First-principles data

α-cristobalite SiO2(101) with 4.9 OCH3 per nm², etch step (*O)3Si(OCH3) + HF(g) + H2O(g) → (*O)3SiF + CH3OH(g) + H2O(g) (HF replacing OCH3, with H2O as the proton's relay), 1.63 nm² cell by RPBE//r2SCAN+rVV10 (remark: not checked against measurements) -> E<sub>coads</sub> (both molecules before reaction, negative when bound) -0.57 eV, ΣE(isolated products) − ΣE(isolated reactants) -0.53 eV, ΔE on going from isolated reactants to isolated products at the preferred site among those tested -0.57 eV, ΔE<sub>rxn</sub> from isolated reactants to adsorbed products (before desorption) 0.75 eV, energy change on desorption of both gaseous product molecules -1.28 eV